Computed values

According to r2SCAN with HSE06 band edges, a Nb_Pb center in orthorhombic PbZrO3 (on the 4h site with 8 O neighbours at a mean 2.73 Å) (remark: less sure for a partly filled d or f shell; the host's gap is unsure) has a transition level above valence band (+3/+1) of 2.85 eV and a transition level below conduction band (+3/+1) of 1.01 eV.

According to HSE06 on r2SCAN+rVV10 geometries, polar orthorhombic (Pca21) Hf0.5Zr0.5O2 with Sc on 12.5% of the cation sites and compensating vacancies on 3.12% of the O sites ((001) film at 0% biaxial strain, one quasi-random Hf14Zr14Sc4O62 cell, uniform polarization reversal with oxygen crossing the cation planes, through Pbcm) has a theoretical band gap (at the transition state) of 4.7 eV.

At the HSE06 on r2SCAN geometries level, a Zn atom (bonded to 3 O and 1 H; to 4 O without the defect; 1.72 Å from the defect) at interstitial H (charge -1; as H on metal; nearest metals Zn at 1.7 Å, Zn at 1.7 Å, Zn at 2.1 Å, Zn at 2.6 Å and In at 3.1 Å) in amorphous In-Zn mixed oxide with a molar In-to-Zn ratio of 1:5 (remark: such values missed their lab check; a learned potential made the glass; usually not the lowest form at this charge) shows a quadrupole coupling C_Q of ⁶⁷Zn of 20.5 MHz.

According to ωB97X-D3(BJ), the product complex of the gas-phase silylation MnCp2 + SiH4 → Mn(SiH3)Cp + CpH (sextet) (remark: a ground state's spin is unsure) has an entropy at 298 K and 1 bar relative to the separated reactants of -110.8 J/(mol K).

According to HSE06-D3//r2SCAN+rVV10, BCl3 on AlN(10-10) with every surface Al bonded to one F and every surface N bonded to one H (coverage 1.08 per nm², reacted: split into BFCl2 (with F from the surface, unbound) and Cl (on Al), 1 B-Cl bond opened) (remark: not checked against measurements; other products may be lower) has a reactive adsorption energy from the gas (negative if exothermic) of -0.87 eV.

According to r2SCAN+rVV10, the band of the rock of CH3 bonded to Al (mixed with the antisymmetric Al-O stretch of O bonded to three Al; bend of OH bonded to two Al; the highest in wavenumber of 3 such; one mode per cell) at the reacting site after the step O-SiMe3* + Al2Me6 → O-Al2Me5* + SiMe4 (earlier: SiMe3(NMe2) binds at O-H and loses NMe2 as HNMe2) on hydroxyl-terminated α-Al2O3(0001) (15.3 μ-OH/nm²) (1.4 nm² cell) (remark: such values missed their lab check in r2SCAN+rVV10; the product may have lower forms) has a harmonic wavenumber of 823 cm-1.

According to r2SCAN meta-GGA, Se-doped 3C-SiC (F-43m) with 3.12% of the C sites substituted (1.5×10²¹ cm⁻³) (periodic array of neutral dopants, at the undoped r2SCAN lattice) (remark: the same calculation in HSE06 missed its lab check) has a change from spin-orbit coupling in the optical effective mass (undoped host with as many electrons in rigid bands) of 0.0 %.

According to r2SCAN on HSE06 geometries, Sc_Si–Sc_Si in 4H-SiC [P6_3mc] (4H polytype, charge -1, spin 1/2, on the quasi-cubic site of Si and the quasi-cubic site of Si, about C1 symmetry, nucleus: C with 4 Si at 1.87 to 1.90 Å, 2.92 Å from the atom with the most spin) has a net spin on the atom (in its Voronoi cell) of 0.026 electrons.

At the HSE06 on r2SCAN geometries level, an O atom (bonded to 1 In, 1 Ga and 1 Zn; 3.24 Å from the defect) at an O vacancy (charge +2; the missing O was bonded to 2 In, 1 Ga and 1 Zn; nearest metals In at 2.5 Å, Zn at 2.5 Å, In at 2.6 Å, Ga at 3.1 Å and Ga at 3.1 Å) in amorphous mixed oxide of indium, gallium and zinc in the atomic proportions 3:2:1 (remark: such values missed their lab check; a learned potential made the glass) shows a quadrupole coupling C_Q of ¹⁷O of 3.23 MHz.

At the HSE06-D3(BJ)//r2SCAN+rVV10 with a ωB97M-V cluster correction level, the etch step (*Si)3Si(CH3) + H2O(g) → (*Si)2Si(CH3)(OH) + *SiH (H2O breaking the Si-Si back bond) on slab of Si(111) whose top-layer atoms are each capped with one H (1.15 nm² cell) (remark: not checked against measurements) shows an adsorption energy before reaction (negative if bound) of -0.11 eV and a reaction energy (from the separated reactants to the product) of 0.19 eV.

At the r2SCAN+rVV10 on r2SCAN geometries level, an extra Mo atom in hydrogenated amorphous silicon carbonitride (SiCN:H) with 21% H (charge +1, mean over cells) (remark: not checked against measurements; the glass is a bond-switching model; an electronic state is unsure; the guest binds to a flaw of the glass in some cells; charge or spin leaves the guest in some cells) shows a barrier to migrate 10 Å from its lowest site of 4.50 eV.

According to r2SCAN with semicore states, an O atom (bonded to 4 In at 2.20 to 2.33 Å) in amorphous In-Zn mixed oxide with a molar In-to-Zn ratio of 2:1 (defect-free, quenched sample 6) (remark: such values missed their lab check; a learned potential made the glass) has a quadrupole coupling C_Q of ¹⁷O of 1.74 MHz.

At the harmonic transition-state theory on r2SCAN+rVV10//rev-vdW-DF2 level, CoCl2* → CoCl* + Cl* on Co-precovered Co/Si-terminated CoSi(100) (20.5 Co/nm²) (1.17 nm² cell) (remark: the same calculation in rev-vdW-DF2 missed its lab check on clean surfaces' barriers; the energy of spin polarization is rev-vdW-DF2's; it may split as it lands; the slab's lower magnetic state isn't used; may be off by tenths of an eV, from the treatment of spin) shows a log10 of the forward rate constant in s⁻¹ (200 °C) of 12.1, a log10 of the forward rate constant in s⁻¹ (300 °C) of 12.2 and a log10 of the forward rate constant in s⁻¹ (400 °C) of 12.3.

At the optB88-vdW//rev-vdW-DF2 level, Al(Me-amd)Cl2* on mixed Al/Ru-terminated RuAl(110) (Me-amd: N,N'-dimethylacetamidinate) (remark: the same calculation in rev-vdW-DF2 missed its lab check) shows an adsorption energy (negative if bound) of -2.15 eV and a formation energy (against Al(s), CH4(g), NH3(g), HCl(g) and H2(g)) of -1.56 eV.

According to CCSD(T)//ωB97X-D3(BJ), the gas-phase dissociative electron attachment e⁻ + TiCp(OH)2 → TiCp(OH) + OH⁻ (remark: not checked against measurements) has a thermochemical threshold energy at 0 K of 3.21 eV.

At the HSE06 hybrid DFT level, Y on Hf's site next to interstitial H in HfZrO4 [Pc] (an ordered alloy, in its lowest form at each charge) (remark: not checked against measurements) shows a relaxation volume (charge -2, Fermi level at the valence band top) of 9.4 Å³, a relaxation volume (charge -2, Fermi level at the conduction band bottom) of 5.9 Å³, a slope of the formation energy with tensile biaxial strain in the (001) plane (charge -2, Fermi level at the valence band top) of -89 meV/% and a slope of the formation energy with tensile strain under uniaxial stress along [100] (charge -2, Fermi level at the valence band top) of 24 meV/%.

At the transition-state theory on r2SCAN+rVV10 level, the etch step H(g) → H (on the site's neighbour Ge), with the surface's Si-Ge parted (the first reaction of H• near the Si-Ge back bond of (*Ge)2SiCl2; once the site has reacted with 1 Cl2) on (2×1)-reconstructed Si0.5Ge0.5(100) surface with each dimer atom terminated by one chlorine atom (near the site: one Ge that starts bonded to Si at 2.37, Si at 2.39, Si at 2.42 and Ge at 2.47 Å, 1.22 nm² cell) (remark: this method missed its lab check on barriers; another bond may react more easily; includes the strain of a crowded layer; one random arrangement of the alloy; semilocal DFT tends to lower or remove radicals' barriers; the saddle may be that of another motion) shows a log10 of the rate of crossing the barrier in s⁻¹ (from the gas at 1 Torr, per free site, 25 °C) of 5.5, a log10 of the rate of crossing the barrier in s⁻¹ (from the gas at 1 Torr, per free site, 250 °C) of 5.4 and a log10 of the rate of crossing the barrier in s⁻¹ (from the gas at 1 Torr, per free site, 600 °C) of 5.3.

At the DFT-LDA level, polar orthorhombic (Pca21) Hf0.25Zr0.75O2 with Al on 6.25% of the cation sites and compensating vacancies on 1.56% of the O sites (stress-free, one quasi-random Zr23Hf7Al2O63 cell, uniform polarization reversal with the polar and spacer layers swapping roles) (remark: the same calculation in r2SCAN+rVV10 missed its lab check; real films switch at far lower fields) shows an intrinsic coercive field from the path's steepest slope (forward) of 5.8 MV/cm and an intrinsic coercive field from the path's steepest slope (backward) of 3.7 MV/cm.

At the DFT (PBEsol) level, anatase-type TiO2 doped with 1 Ti-site La and 1 O-site Cl per 16 formula units (lowest arrangement found, stress-free, space group P1, the ideal anatase cell's axes a ≤ b, single domain at 0 K and fixed strain) (remark: the same calculation in r2SCAN+rVV10 missed its lab check; the cell is polar, so this may be a frozen ferroelectric's response) shows a mean static permittivity of 39.9, a static permittivity along a of 47.6, a static permittivity along b of 47.8 and a static permittivity along c of 24.2.

According to rev-vdW-DF2//r2SCAN+rVV10, the reaction Si2H6(g) → SiH3* + SiH3* (dissociative adsorption; SiH3 goes to the N atom and SiH3 to the In atom) at two bonded surface atoms (bare In and bare N) on bare InN(10-10) (1.61 nm² cell) (remark: not checked against measurements) has a reaction energy (from the separated reactants to the product) of -2.82 eV.

At the HISS level, a N_O center in HfSiO4 [I4_1/amd] (net spin 1 μB at charge 0 and 0 μB at charge -1) (remark: such barriers missed their lab check, and real ones can be far lower) shows a Marcus capture barrier (electron capture at charge 0) of 2.25 eV, a classical capture barrier from the configuration-coordinate curves (hole capture at charge -1) of 0.77 eV and a Marcus capture barrier (hole capture at charge -1) of 0.74 eV.

According to rev-vdW-DF2, the reaction Hf(NH)Br3* → HfBr3* + NH* on Hf/N-terminated HfN(100) (remark: this method puts whole depositions too far uphill) has a reaction energy (each species adsorbed separately) of 2.29 eV.

According to r2SCAN meta-GGA, a C_i center in MoN [Pnma] (most stable site, C takes a site of N and pushes that atom out, C next to 6 Mo, host N displaced off the lattice sites) (remark: rough, from a coarse k-mesh) has a relaxation volume of 11.0 Å³.

At the rev-vdW-DF2 level, subsurface interstitial Si under the Al-terminated Al3Ti(110) surface (1.4 Si atoms/nm², most stable site 2.15 to 5 Å deep) (remark: this method missed its lab check on pure metals; metastable, as a structure with a displaced host atom lies over 1 eV lower) shows an absorption energy (Si taken from solid Si, negative if exothermic) of 1.38 eV.